the gas-phase reaction Si(OMe)4 + NH3 → Si(NH2)(OMe)3 + MeOH; transition-state theory on r2SCAN-D4//PBE0-D3(BJ) (remark: not checked against measurements; the barrier from the reactants' complex may be much higher); log10 of the pseudo-first-order rate constant in s⁻¹ at 100 Pa of co-reactant and 200 °C: -10.2; log10 of the pseudo-first-order rate constant in s⁻¹ at 100 Pa of co-reactant and 300 °C: -7.9; log10 of the pseudo-first-order rate constant in s⁻¹ at 100 Pa of co-reactant and 400 °C: -6.4
gas-phase reaction Si(NEtMe)4 + H2O → Si(NEtMe)3(OH) + HNEtMe; transition-state theory on ωB97M-V//PBE0-D3(BJ) (remark: not checked against measurements; the barrier from the reactants' complex may be much higher); log10 of the pseudo-first-order rate constant in s⁻¹ at 100 Pa of co-reactant and 200 °C: -10.6; log10 of the pseudo-first-order rate constant in s⁻¹ at 100 Pa of co-reactant and 300 °C: -8.5; log10 of the pseudo-first-order rate constant in s⁻¹ at 100 Pa of co-reactant and 400 °C: -7.0
the gas-phase reaction Ru(tBu-amd)2(CO)2 + H2 → RuH(tBu-amd)(CO)2 + HtBu-amd, tBu-amd: N,N'-di-tert-butylacetamidinato; transition-state theory on r2SCAN-D4//PBE0-D3(BJ) (remark: not checked against measurements; oxidative addition wasn't searched); log10 of the pseudo-first-order rate constant in s⁻¹ at 100 Pa of co-reactant and 200 °C: -10.9; log10 of the pseudo-first-order rate constant in s⁻¹ at 100 Pa of co-reactant and 300 °C: -8.3; log10 of the pseudo-first-order rate constant in s⁻¹ at 100 Pa of co-reactant and 400 °C: -6.5
gas-phase reaction WCp2H2 + HF → WCpH2F + CpH; transition-state theory on r2SCAN-D4//PBE0-D3(BJ) (remark: not checked against measurements; the barrier from the reactants' complex may be much higher); log10 of the pseudo-first-order rate constant in s⁻¹ at 100 Pa of co-reactant and 200 °C: -10.8; log10 of the pseudo-first-order rate constant in s⁻¹ at 100 Pa of co-reactant and 300 °C: -8.3; log10 of the pseudo-first-order rate constant in s⁻¹ at 100 Pa of co-reactant and 400 °C: -6.6
gas-phase reaction Bi(OMe)3 + H2O → Bi(OH)(OMe)2 + MeOH; transition-state theory on ωB97M-V//PBE0-D3(BJ) (remark: not checked against measurements; the barrier from the reactants' complex may be much higher); log10 of the pseudo-first-order rate constant in s⁻¹ at 100 Pa of co-reactant and 200 °C: 0.3; log10 of the pseudo-first-order rate constant in s⁻¹ at 100 Pa of co-reactant and 300 °C: 0.7; log10 of the pseudo-first-order rate constant in s⁻¹ at 100 Pa of co-reactant and 400 °C: 0.9
gas-phase reaction SiMe3(NC4H8) + H2O → SiMe2(NC4H8)(OH) + CH4, NC4H8: pyrrolidino; transition-state theory on CCSD(T)//PBE0-D3(BJ) (remark: not checked against measurements; the barrier from the reactants' complex may be much higher); log10 of the pseudo-first-order rate constant in s⁻¹ at 100 Pa of co-reactant and 200 °C: -19.6; log10 of the pseudo-first-order rate constant in s⁻¹ at 100 Pa of co-reactant and 300 °C: -15.8; log10 of the pseudo-first-order rate constant in s⁻¹ at 100 Pa of co-reactant and 400 °C: -13.2
gas-phase reaction WCl6 + H2 → WHCl5 + HCl; transition-state theory on CCSD(T)//PBE0-D3(BJ) (remark: not checked against measurements); log10 of the pseudo-first-order rate constant in s⁻¹ at 100 Pa of co-reactant and 200 °C: -9.3; log10 of the pseudo-first-order rate constant in s⁻¹ at 100 Pa of co-reactant and 300 °C: -6.8; log10 of the pseudo-first-order rate constant in s⁻¹ at 100 Pa of co-reactant and 400 °C: -5.1
gas-phase reaction Ru(EtCp)Et(CO)2 + H2 → Ru(EtCp)H(CO)2 + C2H6; transition-state theory on ωB97M(2)//PBE0-D3(BJ) (remark: not checked against measurements; oxidative addition wasn't searched); log10 of the pseudo-first-order rate constant in s⁻¹ at 100 Pa of co-reactant and 200 °C: -18.6; log10 of the pseudo-first-order rate constant in s⁻¹ at 100 Pa of co-reactant and 300 °C: -14.6; log10 of the pseudo-first-order rate constant in s⁻¹ at 100 Pa of co-reactant and 400 °C: -11.8
gas-phase reaction La(OEt)3 + NH3 → La(NH2)(OEt)2 + EtOH; transition-state theory on ωB97M(2)//PBE0-D3(BJ) (remark: not checked against measurements; the saddle lies below the separated products; the reactants first form a complex; the barrier from the reactants' complex may be much higher); log10 of the pseudo-first-order rate constant in s⁻¹ at 100 Pa of co-reactant and 200 °C: -1.4; log10 of the pseudo-first-order rate constant in s⁻¹ at 100 Pa of co-reactant and 300 °C: 0.3; log10 of the pseudo-first-order rate constant in s⁻¹ at 100 Pa of co-reactant and 400 °C: 1.6
gas-phase reaction Mg(OEt)2 + NH3 → Mg(NH2)(OEt) + EtOH; transition-state theory on CCSD(T)//PBE0-D3(BJ) (remark: not checked against measurements; the saddle lies below the separated products; the reactants first form a complex; the barrier from the reactants' complex may be much higher); log10 of the pseudo-first-order rate constant in s⁻¹ at 100 Pa of co-reactant and 200 °C: 1.8; log10 of the pseudo-first-order rate constant in s⁻¹ at 100 Pa of co-reactant and 300 °C: 3.0; log10 of the pseudo-first-order rate constant in s⁻¹ at 100 Pa of co-reactant and 400 °C: 3.9
gas-phase reaction Ir(acac)3 + HF → IrF(acac)2 + Hacac, acac: acetylacetonato; transition-state theory on ωB97M-V//PBE0-D3(BJ) (remark: not checked against measurements; the saddle lies below the separated products; the barrier from the reactants' complex may be much higher); log10 of the pseudo-first-order rate constant in s⁻¹ at 100 Pa of co-reactant and 200 °C: -8.5; log10 of the pseudo-first-order rate constant in s⁻¹ at 100 Pa of co-reactant and 300 °C: -6.5; log10 of the pseudo-first-order rate constant in s⁻¹ at 100 Pa of co-reactant and 400 °C: -5.0
gas-phase reaction Si(NEtMe)4 + NH3 → Si(NH2)(NEtMe)3 + HNEtMe; transition-state theory on PBE0-D3(BJ) (remark: not checked against measurements; the barrier from the reactants' complex may be much higher); log10 of the pseudo-first-order rate constant in s⁻¹ at 100 Pa of co-reactant and 200 °C: -16.7; log10 of the pseudo-first-order rate constant in s⁻¹ at 100 Pa of co-reactant and 300 °C: -13.5; log10 of the pseudo-first-order rate constant in s⁻¹ at 100 Pa of co-reactant and 400 °C: -11.3
gas-phase reaction GeCl4 + NH3 → GeCl3(NH2) + HCl; transition-state theory on ωB97M(2)//PBE0-D3(BJ) (remark: not checked against measurements; the barrier from the reactants' complex may be much higher); log10 of the pseudo-first-order rate constant in s⁻¹ at 100 Pa of co-reactant and 200 °C: -5.3; log10 of the pseudo-first-order rate constant in s⁻¹ at 100 Pa of co-reactant and 300 °C: -3.9; log10 of the pseudo-first-order rate constant in s⁻¹ at 100 Pa of co-reactant and 400 °C: -2.9
gas-phase reaction B(NEtMe)3 + H2O → B(NEtMe)2(OH) + HNEtMe; transition-state theory on PBE0-D3(BJ) (remark: not checked against measurements; the barrier from the reactants' complex may be much higher); log10 of the pseudo-first-order rate constant in s⁻¹ at 100 Pa of co-reactant and 200 °C: -8.5; log10 of the pseudo-first-order rate constant in s⁻¹ at 100 Pa of co-reactant and 300 °C: -6.5; log10 of the pseudo-first-order rate constant in s⁻¹ at 100 Pa of co-reactant and 400 °C: -5.2
gas-phase reaction AlI3 + HF → AlFI2 + HI; transition-state theory on r2SCAN-D4//PBE0-D3(BJ) (remark: not checked against measurements; the saddle lies below the separated products; the reactants first form a complex; the barrier from the reactants' complex may be much higher); log10 of the pseudo-first-order rate constant in s⁻¹ at 100 Pa of co-reactant and 400 °C: 6.5
gas-phase reaction Ti(C5Me5)(OMe)3 + NH3 → Ti(NH2)(OMe)3 + C5Me5H; transition-state theory on PBE0-D3(BJ) (remark: not checked against measurements; the barrier from the reactants' complex may be much higher); log10 of the pseudo-first-order rate constant in s⁻¹ at 100 Pa of co-reactant and 200 °C: -12.4; log10 of the pseudo-first-order rate constant in s⁻¹ at 100 Pa of co-reactant and 300 °C: -9.8; log10 of the pseudo-first-order rate constant in s⁻¹ at 100 Pa of co-reactant and 400 °C: -8.0
the gas-phase reaction Al(tBu)3 + NH3 → Al(tBu)2(NH2) + isobutane; transition-state theory on CCSD(T)//PBE0-D3(BJ) (remark: not checked against measurements; the barrier from the reactants' complex may be much higher); log10 of the pseudo-first-order rate constant in s⁻¹ at 100 Pa of co-reactant and 200 °C: 0.8; log10 of the pseudo-first-order rate constant in s⁻¹ at 100 Pa of co-reactant and 300 °C: 1.1; log10 of the pseudo-first-order rate constant in s⁻¹ at 100 Pa of co-reactant and 400 °C: 1.3
gas-phase reaction Pd(hfac)2 + H2 → PdH(hfac) + Hhfac, hfac: hexafluoroacetylacetonato; transition-state theory on r2SCAN-D4//ωB97M-V (remark: not checked against measurements; the saddle lies below the separated products; oxidative addition wasn't searched); log10 of the pseudo-first-order rate constant in s⁻¹ at 100 Pa of co-reactant and 200 °C: -6.3; log10 of the pseudo-first-order rate constant in s⁻¹ at 100 Pa of co-reactant and 300 °C: -3.1; log10 of the pseudo-first-order rate constant in s⁻¹ at 100 Pa of co-reactant and 400 °C: -1.9
the gas-phase reaction SiEt4 + H2S → SiEt3(SH) + C2H6; transition-state theory on r2SCAN-D4//PBE0-D3(BJ) (remark: not checked against measurements; the barrier from the reactants' complex may be much higher); log10 of the pseudo-first-order rate constant in s⁻¹ at 100 Pa of co-reactant and 200 °C: -18.6; log10 of the pseudo-first-order rate constant in s⁻¹ at 100 Pa of co-reactant and 300 °C: -14.9; log10 of the pseudo-first-order rate constant in s⁻¹ at 100 Pa of co-reactant and 400 °C: -12.2
gas-phase reaction Sc(OiPr)3 + NH3 → Sc(NH2)(OiPr)2 + iPrOH; transition-state theory on ωB97M(2)//PBE0-D3(BJ) (remark: not checked against measurements; the saddle lies below the separated products; the reactants first form a complex; the barrier from the reactants' complex may be much higher); log10 of the pseudo-first-order rate constant in s⁻¹ at 100 Pa of co-reactant and 200 °C: -0.3; log10 of the pseudo-first-order rate constant in s⁻¹ at 100 Pa of co-reactant and 300 °C: 1.3; log10 of the pseudo-first-order rate constant in s⁻¹ at 100 Pa of co-reactant and 400 °C: 2.4
gas-phase reaction Bi(NMe2)3 + H2O → Bi(NMe2)2(OH) + HNMe2; transition-state theory on CCSD(T)//PBE0-D3(BJ) (remark: not checked against measurements; the barrier from the reactants' complex may be much higher); log10 of the pseudo-first-order rate constant in s⁻¹ at 100 Pa of co-reactant and 200 °C: 1.9; log10 of the pseudo-first-order rate constant in s⁻¹ at 100 Pa of co-reactant and 300 °C: 2.0; log10 of the pseudo-first-order rate constant in s⁻¹ at 100 Pa of co-reactant and 400 °C: 2.1
gas-phase reaction TiI4 + H2 → TiHI3 + HI; transition-state theory on PBE0-D3(BJ) (remark: not checked against measurements; the saddle lies below the separated products); log10 of the pseudo-first-order rate constant in s⁻¹ at 100 Pa of co-reactant and 200 °C: -12.4; log10 of the pseudo-first-order rate constant in s⁻¹ at 100 Pa of co-reactant and 300 °C: -9.3; log10 of the pseudo-first-order rate constant in s⁻¹ at 100 Pa of co-reactant and 400 °C: -7.2
gas-phase reaction Ti(OMe)4 + SiH4 → TiH(OMe)3 + SiH3(OMe); transition-state theory on PBE0-D3(BJ) (remark: not checked against measurements; the saddle lies below the separated products; a lower saddle may have been missed); log10 of the pseudo-first-order rate constant in s⁻¹ at 100 Pa of co-reactant and 200 °C: -3.5; log10 of the pseudo-first-order rate constant in s⁻¹ at 100 Pa of co-reactant and 300 °C: -2.5; log10 of the pseudo-first-order rate constant in s⁻¹ at 100 Pa of co-reactant and 400 °C: -1.8
gas-phase reaction Rh(hfac)3 + H2 → RhH(hfac)2 + Hhfac, hfac: hexafluoroacetylacetonato; transition-state theory on ωB97M-V//PBE0-D3(BJ) (remark: not checked against measurements; oxidative addition wasn't searched); log10 of the pseudo-first-order rate constant in s⁻¹ at 100 Pa of co-reactant and 200 °C: -11.2; log10 of the pseudo-first-order rate constant in s⁻¹ at 100 Pa of co-reactant and 300 °C: -8.2; log10 of the pseudo-first-order rate constant in s⁻¹ at 100 Pa of co-reactant and 400 °C: -6.2